Crystal	Space group	System	Theory	Remark	Result
loss of F⁻ from gaseous SiHF2Br⁻ to give SiHFBr	-	-	ωB97M-V//ωB97X-D3(BJ)	not checked against measurements	dissociation energy at 0 K 3.53 eV
amorphous 1:1:2 indium-gallium-zinc oxide	-	O atom (bonded to 1 Ga and 2 Zn; 3.20 Å from the defect) at an O vacancy (charge 0; the missing O was bonded to 1 In, 1 Ga and 2 Zn; nearest metals Ga at 1.7 Å, Zn at 1.7 Å, In at 1.8 Å, Zn at 2.3 Å and In at 3.4 Å)	DFT (r2SCAN)	not checked against measurements; a learned potential made the glass; with the core hole its sign may differ	initial-state O 1s binding-energy shift (relative to its element's mean in the defect-free film) -0.48 eV; initial-state O 1s binding-energy shift (relative to the same atom without the defect) -0.13 eV
Pb2ZrTiO6 (PZT 50/50)	R3m	Cu_{Ti} defect	hybrid DFT (HSE06)	this charge state isn't settled	distance from the Cu atom to its nearest neighbour, O (charge +1) 1.92 Å; displacement of the Cu atom from the lattice site (charge +1) 0.33 Å; distance from the Cu atom to its nearest neighbour, O (charge -1) 1.98 Å; displacement of the Cu atom from the lattice site (charge -1) 0.11 Å; distance from the Cu atom to its nearest neighbour, O (charge -2) 1.99 Å; displacement of the Cu atom from the lattice site (charge -2) 0.07 Å
gaseous W(HCOO)(OH)Cl2	-	-	ωB97X-D3(BJ)	-	dipole moment 4.45 D
short-circuited SrNbO3(001)/wurtzite AlN(0001)/SrNbO3(001) capacitor with NbO2-terminated electrodes	-	8 cation planes thick, cubic perovskite SrNbO3 strained to fit the film, abrupt single-domain model, planes counted from the interface that the polarization points away from	r2SCAN+rVV10	not checked against measurements; the electrode is strained by up to 5.7%; an electrode reconstructed	density of states at the Fermi level in cation plane 1 0.0038 per eV per cation; density of states at the Fermi level in cation plane 2 0.00018 per eV per cation; density of states at the Fermi level in cation plane 3 1.6e-05 per eV per cation; density of states at the Fermi level in cation plane 4 3.5e-06 per eV per cation; density of states at the Fermi level in cation plane 5 2.1e-05 per eV per cation; density of states at the Fermi level in cation plane 6 0.00017 per eV per cation
N2O* on Ru(0001) at an EtCp precoverage of 1.9 nm⁻²	-	1.59 nm² of surface per periodic cell	rev-vdW-DF2	this method missed its lab check on clean surfaces	adsorption energy (negative if bound) -1.59 eV
gaseous TiF(NH3)	-	name: amminefluorotitanium	ωB97M-V//ωB97X-D3(BJ)	a ground state's spin is unsure	change in the cation's energy on relaxing from the neutral's geometry -0.14 eV; change in the anion's energy on relaxing from the neutral's geometry -0.01 eV
β-silicon nitride	P63/m	N_{i} defect, charge +1, C1 symmetry, local vibrational mode: the 2nd highest of 2, mainly a stretch of Si-N, in a phonon gap	PBEsol at r2SCAN's lattice	its lab check passed, but had no case like this; the structure may be metastable in r2SCAN; may lie within the host's longitudinal optical band	harmonic wavenumber 800 cm-1